Calculated properties

Within r²SCAN+rVV10, an Ga3≡N• dangling bond near the SiO2/polar GaN interfaces (0.8 Å into the GaN from interface 2, the N face, (000-1), of GaN against SiO2, total charge 0, reaction: N• + H2 → N-H + H) (remark: one path at one site in one model; a higher saddle may be missing; not checked against measurements) is found to have a saddle-point energy relative to the neutral dangling bond and H2 at infinite separation of 0.49 eV.
a threefold-coordinated Ge with two Si and one Ge neighbours and an unpaired dangling bond, near SiO2 on relaxed Si0.5Ge0.5(001) (0.5 Å into the Si0.5Ge0.5 from interface 2, total charge 0, reaction: Ge• + H2 → Ge-H + H) was studied in RPBE (remark: one path at one site in one model; the released atom ends up bonded, not free; the same calculation in HSE06 missed its lab check), where its saddle-point energy relative to the neutral dangling bond and H2 at infinite separation equals 1.20 eV, its ΔE_FS vs. DB⁰ + H2(g) equals 0.45 eV and its ΔE_rxn (separated reactants → separated products) equals 1.50 eV.
Within r²SCAN, an Ga3≡N• dangling bond near the Si3N4/polar GaN interfaces (0.9 Å into the GaN from interface 2, the N face, (000-1), of GaN against Si3N4, total charge 0, reaction: N• + H2 → N-H + H) (remark: one path at one site in one model; the released atom ends up bonded, not free; not checked against measurements) is found to have a saddle-point energy relative to the neutral dangling bond and H2 at infinite separation of 0.79 eV, a ΔE_FS vs. DB⁰ + H2(g) of -0.29 eV and a ΔE_rxn (separated reactants → separated products) of 0.05 eV.
Within LC-ωPBE, an N dangling bond (backed by three Ga) near the interface of SiO2 on the polar faces of Al0.25Ga0.75N (0.9 Å into the Al0.25Ga0.75N from interface 2, the N face, (000-1), of Al0.25Ga0.75N against SiO2, total charge 0, reaction: N• + H2 → N-H + H) (remark: one path at one site in one model; a route with other bond changes is lower; a higher saddle may be missing; not checked against measurements) is found to have a saddle-point energy relative to the neutral dangling bond and H2 at infinite separation of 1.15 eV.
Within HISS, a Ge dangling bond with three Ge back-bonds in the near-interface region of Ge(001) covered by GeO2 (1.5 Å into the Ge from interface 2, total charge 0, reaction: Ge• + H2 → Ge-H + H) (remark: one path at one site in one model; the released atom ends up bonded, not free; not checked against measurements) is found to have a saddle-point energy relative to the neutral dangling bond and H2 at infinite separation of 1.20 eV, a ΔE_FS vs. DB⁰ + H2(g) of 1.00 eV and a ΔE_rxn (separated reactants → separated products) of 1.34 eV.
Within HISS, a Si dangling bond (backed by three O) near the interface of SiO2 on Si(110) (4.3 Å into the amorphous SiO2 from interface 2, total charge 0, reaction: Si• + H2 → Si-H + H) (remark: one path at one site in one model; the same calculation in HSE06 missed its lab check) is found to have a saddle-point energy relative to the neutral dangling bond and H2 at infinite separation of 0.58 eV and a ΔE_rxn (separated reactants → separated products) of 0.20 eV.
Within r²SCAN, an N DB with three Ga back bonds near the Al2O3/(0001) GaN interface (1.1 Å into the GaN from interface 2, the N face, (000-1), of GaN against Al2O3, total charge 0, reaction: among the atoms of N• + H2, a step that breaks N-H and forms N-H) (remark: one path at one site in one model; a more direct path may be much lower; not checked against measurements) is found to have a saddle-point energy relative to the neutral dangling bond and H2 at infinite separation of 0.80 eV.
a Si_3≡C• defect near the interface of SiO2 on the polar faces of 4H-SiC (0.8 Å into the 4H-SiC from interface 2, the C face, (000-1), of 4H-SiC against SiO2, total charge 0, reaction: C• + H2 → C-H + H) was studied in RPBE (remark: one path at one site in one model; the H2 is bound to the site; the released atom ends up bonded, not free; no saddle lies above both ends; the same calculation in HSE06 missed its lab check), where its saddle-point energy relative to the neutral dangling bond and H2 at infinite separation equals 1.52 eV.
a Ga DB (As_2O back-bonded) near Al2O3/In0.5Ga0.5As(001) with cation termination (0.5 Å into the In0.5Ga0.5As from interface 2, the lower cation-terminated (001) face of In0.5Ga0.5As against Al2O3, total charge 0, reaction: Ga• + H2 → Ga-H + H) was studied in HISS (remark: one path at one site in one model; the released atom ends up bonded, not free; not checked against measurements), where its saddle-point energy relative to the neutral dangling bond and H2 at infinite separation equals 1.09 eV, its ΔE_FS vs. DB⁰ + H2(g) equals 0.94 eV and its ΔE_rxn (separated reactants → separated products) equals 1.38 eV.
Within LC-ωPBE, three-coordinated Ge defect (2 × Ge, 1 × O neighbors) near the interface of Ge(001) with HfO2 (0.4 Å into the Ge from interface 2, the lower (001) face of Ge against HfO2, total charge 0, reaction: Ge• + H2 → Ge-H + H) (remark: one path at one site in one model; the released atom ends up bonded, not free; not checked against measurements) is found to have a saddle-point energy relative to the neutral dangling bond and H2 at infinite separation of 0.85 eV and a ΔE_rxn (separated reactants → separated products) of 1.22 eV.
Within HSE, an As dangling bond (backed by two Ga and one As) near the interface of Al2O3 on As-terminated GaAs(001) (1.2 Å into the GaAs from interface 1, the upper As-terminated (001) face of GaAs against Al2O3, total charge 0, reaction: As• + H2 → As-H + H) (remark: one path at one site in one model; the dangling bond's spin starts on another atom; a route with other bond changes is lower; the released atom ends up bonded, not free; not checked against measurements) is found to have a saddle-point energy relative to the neutral dangling bond and H2 at infinite separation of 0.60 eV.
A Si dangling bond (backed by three Si, a centre of the Pb family) near the interface of Si4O5N2 on (001)-oriented Si (0.9 Å into the Si from interface 1, total charge 0, reaction: Si• + H2 → Si-H + H) was studied in HISS (remark: one path at one site in one model; the released atom ends up bonded, not free; the same calculation in HSE06 missed its lab check), where its saddle-point energy relative to the neutral dangling bond and H2 at infinite separation equals 1.10 eV, its ΔE_FS vs. DB⁰ + H2(g) equals 0.68 eV and its ΔE_rxn (separated reactants → separated products) equals 1.30 eV.
a (Si2Ga)≡N• dangling bond near the Si3N4/polar Al0.25Ga0.75N interfaces (1.5 Å into the amorphous Si3N4 from interface 1, the metal face, (0001), of Al0.25Ga0.75N against Si3N4, total charge 0, reaction: N• + H2 → N-H + H) was studied in HSE (remark: one path at one site in one model; the bonds that change differ from those named; the released atom ends up bonded, not free; more than one step, with one saddle converged; not checked against measurements), where its saddle-point energy relative to the neutral dangling bond and H2 at infinite separation equals 1.06 eV.
Within HSE, a threefold-coordinated Si atom (Si_3≡Si•) near the interface of HfO2/SiO2 on Si(001) (0.6 Å into the Si from interface 4, the lower (001) face of Si against SiO2, total charge 0, reaction: Si• + H2 → Si-H + H) (remark: one path at one site in one model; the released atom ends up bonded, not free; an end point may not be fully relaxed; more than one step, with one saddle converged; this method missed its lab check) is found to have a saddle-point energy relative to the neutral dangling bond and H2 at infinite separation of 1.35 eV.
an N dangling bond (backed by two Si) near the interface of Si2N2O on Si(001) (4.6 Å into the amorphous Si2N2O from interface 1, total charge 0, reaction: N• + H2 → N-H + H) was studied in HSE (remark: one path at one site in one model; not checked against measurements), where its saddle-point energy relative to the neutral dangling bond and H2 at infinite separation equals 0.65 eV, its ΔE_FS vs. DB⁰ + H2(g) equals 0.12 eV and its ΔE_rxn (separated reactants → separated products) equals -0.12 eV.
an N DB with three Al back bonds near the Al2O3/(0001) Al0.25Ga0.75N interface (1.1 Å into the Al0.25Ga0.75N from interface 2, the N face, (000-1), of Al0.25Ga0.75N against Al2O3, total charge 0, reaction: N• + H2 → N-H + H) was studied in HISS (remark: one path at one site in one model; the H2 is bound to the site; the released atom ends up bonded, not free; a doubtful saddle; no saddle lies above both ends; not checked against measurements), where its saddle-point energy relative to the neutral dangling bond and H2 at infinite separation equals 0.66 eV.
a •Ge≡Si3 dangling-bond center close to the SiO2/relaxed Si0.75Ge0.25(001) interface (0.5 Å into the Si0.75Ge0.25 from interface 2, total charge 0, reaction: Ge• + H2 → Ge-H + H) was studied in HSE (remark: one path at one site in one model; the released atom ends up bonded, not free; this method missed its lab check), where its saddle-point energy relative to the neutral dangling bond and H2 at infinite separation equals 1.07 eV, its ΔE_FS vs. DB⁰ + H2(g) equals 0.13 eV and its ΔE_rxn (separated reactants → separated products) equals 1.25 eV.